Calculated properties

When Ca7NbSi2N9 (space group P-1, #2) is calculated with DFT (r2SCAN), the volumetric mass density is 3.52 g/cm3, the decomposition energy ΔEd (compound minus competing phases) is 65 meV per atom and the cohesive energy (E_coh) is 5.20 eV per atom.
When Ba24Mn7GeO40 (space group I-4m2) is calculated with r2SCAN+U, the volumetric mass density is 5.85 g/cm3 and the decomposition energy ΔEd (compound minus competing phases) is 45 meV per atom.
When CdInPS (space group R3m, #160) is calculated with DFT (r2SCAN), the volumetric mass density is 4.71 g/cm3, the decomposition energy ΔEd (compound minus competing phases) is 12 meV per atom and the cohesive energy (E_coh) is 3.03 eV per atom.
When KAg2SbS4 (space group I-42m, #121) is calculated with r2SCAN+rVV10, the volumetric mass density is 4.26 g/cm3, the decomposition energy ΔEd (compound minus competing phases) is 10 meV per atom and the cohesive energy (E_coh) is 3.26 eV per atom.
We ran r2SCAN+rVV10 on CaCd3O4 (space group I4/mmm, #139) and found that its volumetric mass density is 7.03 g/cm3, its decomposition energy ΔEd (compound minus competing phases) is 0 meV per atom and its cohesive energy (E_coh) is 4.00 eV per atom.
When ZrReSi (space group Pnma, #62) is calculated with DFT (r2SCAN), the volumetric mass density is 10.28 g/cm3, the decomposition energy ΔEd (compound minus competing phases) is 135 meV per atom, the cohesive energy (E_coh) is 6.67 eV per atom and the electronic DOS g(EF) is 0.61 per eV per atom.
We ran DFT (r2SCAN) on LiSrAs (space group Pnma, #62) and found that its volumetric mass density is 4.04 g/cm3, its decomposition energy ΔEd (compound minus competing phases) is -63 meV per atom and its cohesive energy (E_coh) is 3.29 eV per atom.
We ran DFT (r2SCAN) on HfNi2Al5 (space group I4/mmm, #139) and found that its volumetric mass density is 6.26 g/cm3, its decomposition energy ΔEd (compound minus competing phases) is 13 meV per atom, its cohesive energy (E_coh) is 4.78 eV per atom and its electronic DOS g(EF) is 0.28 per eV per atom.
When NH4PbCl3 (space group Pna21) (no spin) is calculated with r2SCAN+rVV10, the volumetric mass density is 3.75 g/cm3 and the cohesive energy (E_coh) is 3.30 eV per atom.
We ran DFT (r2SCAN) on GaAl2P3 (space group Cc, #9) and found that its volumetric mass density is 2.93 g/cm3, its decomposition energy ΔEd (compound minus competing phases) is 3 meV per atom and its cohesive energy (E_coh) is 4.03 eV per atom.
When MgAs2 (space group C2/m, #12) is calculated with r2SCAN+rVV10, the volumetric mass density is 4.70 g/cm3, the decomposition energy ΔEd (compound minus competing phases) is 348 meV per atom, the cohesive energy (E_coh) is 2.76 eV per atom and the electronic DOS g(EF) is 0.31 per eV per atom.
We ran DFT (r2SCAN) on MgIrGa (space group Pnma, #62) and found that its volumetric mass density is 9.68 g/cm3, its decomposition energy ΔEd (compound minus competing phases) is 25 meV per atom, its cohesive energy (E_coh) is 4.39 eV per atom and its electronic DOS g(EF) is 0.37 per eV per atom.
When TaMnRu2 (space group Fm-3m, #225) is calculated with DFT (r2SCAN), the volumetric mass density is 12.32 g/cm3, the decomposition energy ΔEd (compound minus competing phases) is -44 meV per atom, the cohesive energy (E_coh) is 6.34 eV per atom and the electronic DOS g(EF) is 0.81 per eV per atom.
When kagome CoSn is calculated with DFT (PBEsol), the volumetric mass density is 9.00 g/cm3, the decomposition energy ΔEd (compound minus competing phases) is -41 meV per atom and the electronic DOS g(EF) is 0.49 per eV per atom.
We ran r2SCAN+rVV10 on raspite (PbWO4) (space group P21/c) and found that its volumetric mass density is 8.52 g/cm3, its decomposition energy ΔEd (compound minus competing phases) is -70 meV per atom and its cohesive energy (E_coh) is 5.92 eV per atom. Measurements on it find a density of 8.46 g/cm³ (monoclinic).
We ran r2SCAN+rVV10 on Er3CuSiS7 (space group P63, #173) and found that its volumetric mass density is 5.85 g/cm3 and its decomposition energy ΔEd (compound minus competing phases) is -36 meV per atom. Measurements on it find a density of 5.785 g/cm³ (hexagonal, calculated from X-ray cell).
When Cd4Te2SeS (space group I-4, #82) is calculated with r2SCAN+rVV10, the volumetric mass density is 5.55 g/cm3, the decomposition energy ΔEd (compound minus competing phases) is 14 meV per atom and the cohesive energy (E_coh) is 2.62 eV per atom.
When NaAu4Ga2 (space group P21/c, #14) is calculated with DFT (r2SCAN), the volumetric mass density is 12.31 g/cm3, the decomposition energy ΔEd (compound minus competing phases) is -6 meV per atom, the cohesive energy (E_coh) is 3.22 eV per atom and the electronic DOS g(EF) is 0.20 per eV per atom.
When LaPdGa6 (space group P4/mmm) is calculated with DFT (r2SCAN), the volumetric mass density is 7.25 g/cm3, the decomposition energy ΔEd (compound minus competing phases) is -18 meV per atom, the cohesive energy (E_coh) is 3.71 eV per atom and the electronic DOS g(EF) is 0.30 per eV per atom.
We ran DFT (r2SCAN) on TaRhP (space group Pnma, #62) and found that its volumetric mass density is 12.40 g/cm3, its decomposition energy ΔEd (compound minus competing phases) is 35 meV per atom, its cohesive energy (E_coh) is 6.42 eV per atom and its electronic DOS g(EF) is 0.56 per eV per atom.
We ran r2SCAN+rVV10 on Li4Hf3S8 (space group R-3m, #166) and found that its volumetric mass density is 4.91 g/cm3, its decomposition energy ΔEd (compound minus competing phases) is 75 meV per atom and its cohesive energy (E_coh) is 5.09 eV per atom.
We ran DFT (r2SCAN) on ZrTa2AlC2 (space group P63/mmc, #194) and found that its volumetric mass density is 10.02 g/cm3, its decomposition energy ΔEd (compound minus competing phases) is 6 meV per atom, its cohesive energy (E_coh) is 7.48 eV per atom and its electronic DOS g(EF) is 0.24 per eV per atom.
We ran DFT (r2SCAN) on Fe3GaSi2 (space group P6/mmm, #191) and found that its volumetric mass density is 6.02 g/cm3, its decomposition energy ΔEd (compound minus competing phases) is 13 meV per atom, its cohesive energy (E_coh) is 4.57 eV per atom and its electronic DOS g(EF) is 0.26 per eV per atom.
When Cu8Zn15BeAl8S32 (space group I-4, #82) is calculated with B3LYP, the volumetric mass density is 3.58 g/cm3 and the decomposition energy ΔEd (compound minus competing phases) is 5 meV per atom.